Task: estimate the HSE06 result for O on N's site next to Sc on Al's site in wurtzite AlN (P63mc) (in its lowest form at each charge) (remark: not checked against measurements).
Answer: (0/-1) charge transition level above the VBM at -1.5% hydrostatic volume change 5.233 eV, (0/-1) charge transition level above the VBM at +1.5% hydrostatic volume change 5.042 eV, thermodynamic transition level ε(0/-1) relative to the valence band maximum under -2% biaxial strain in the (001) plane 5.370 eV, thermodynamic transition level ε(0/-1) relative to the valence band maximum under +2% biaxial strain in the (001) plane 4.914 eV, (0/-1) charge transition level above the VBM at -1% strain under uniaxial stress along [100], most favorable defect orientation 5.185 eV and (0/-1) charge transition level above the VBM at +1% strain under uniaxial stress along [100], most favorable defect orientation 5.093 eV

Task: estimate the HSE06 result for F on O's site next to Si on Hf's site in HfSiO4 (I41/amd) (in its lowest form at each charge) (remark: the supercell may bias an open shell's anisotropy; not checked against measurements).
Answer: (0/-1) charge transition level above the VBM at -1.5% hydrostatic volume change 5.224 eV, (0/-1) charge transition level above the VBM at +1.5% hydrostatic volume change 4.943 eV, thermodynamic transition level ε(0/-1) relative to the valence band maximum under +2% biaxial strain in the (001) plane 4.964 eV, (0/-1) charge transition level above the VBM at -1% strain under uniaxial stress along [100], most favorable defect orientation 5.185 eV and (0/-1) charge transition level above the VBM at +1% strain under uniaxial stress along [100], most favorable defect orientation 5.050 eV